| Crystal | Space group | Functional | Remark | Formation energy from the elements [eV/atom] | experimental value |
|---|---|---|---|---|---|
| Cu2LaNi3 | P6/mmm | MACE-MPA-0 (machine-learned potential) | - | -0.3 | formation enthalpy -128.3 kJ/mol (298 K) |
| CuGa2Pd | P4/mmm | RPA@r2SCAN | - | -0.3 | - |
| CuInNiTi | F-43m | rSCAN | - | -0.3 | - |
| CdZr5 | P4/mmm | LDA | doubtful: it includes the strain energy of another functional's geometry | 0.0 | - |
| GaNb2 | I4/mmm | PBEsol | - | -0.2 | - |
| LaYLuF3Br6 | Cm | r2SCAN+D3(BJ)-ATM | - | -3.0 | - |
| BrCl2Cs | R-3m | RPA@r2SCAN | doubtful: it includes the strain energy of another functional's geometry | -1.3 | - |
| Mg2Rh | I4/mcm | BEEF-vdW | - | -0.4 | - |
| Ba2MgCdGa6 | C222 | LDA | - | -0.4 | - |
| In5GaAs3PSb2 | P1 | MACE-MPA-0+D3(BJ) (machine-learned potential) | - | -0.1 | - |
| TaTiVN3 | P-6 | r2SCAN+SOC | - | -1.3 | - |
| Hg2Te3Zn | I-4m2 | r²SCAN | - | -0.3 | - |
| Rb4Sb2Zn | R-3m | HSE06 | - | -0.5 | - |
| Al4InY | P-3m1 | PET-OMat-S (machine-learned potential) | - | -0.2 | - |
| HfO9Pb3Zr2 | P3m1 | SevenNet-0+D3(BJ) (machine-learned potential) | - | -2.6 | - |
| Ge5Si3C2 | R3m | PET-MAD-S 1.6 (machine-learned potential) | - | 0.4 | - |
| Mn2FeIn | F-43m | AM05 | not the ground state | 0.3 | - |
| AgF6LiPb | P312 | AM05 | - | -1.9 | - |
| AlHf2N MAX phase | - | PET-OMat-S (machine-learned potential) | - | -1.1 | - |
| BaCaSb2Sn | Cmc21 | r²SCAN | - | -0.9 | - |
| Au2S4SiZn | I-42m | vdW-DF2 | - | -0.4 | - |
| Br4CoLi | I-4 | PET-OMat-S (machine-learned potential) | - | -0.8 | - |
| Si2Sn | P4/nmm | SCAN+rVV10 | - | 0.3 | - |
| Na2O6OsSr | Fm-3m | SevenNet-l3i5+D3(BJ) (machine-learned potential) | - | -1.5 | - |
| In2BaCl2Br2 | C2/m | rVV10 | - | -1.6 | - |
| Al3AuSc2 | Pmm2 | MACE-MPA-0 (machine-learned potential) | - | -0.6 | - |
| Cu2Ni3Pt | C2/m | SevenNet-0 (machine-learned potential) | - | 0.0 | - |
| NaSnP | P63mc | rev-vdW-DF2 | - | -0.3 | - |
| Ba2O6TaTi | Fm-3m | PBEsol | - | -3.2 | - |
| As3Cd2GePSi | P1 | MS0 | doubtful: it includes the strain energy of another functional's geometry | -0.1 | - |
| Ga2Se2S3 | C2/m | rVV10 | - | -0.4 | - |
| CuSnZr | P-6m2 | PET-OMat-S (machine-learned potential) | - | -0.4 | - |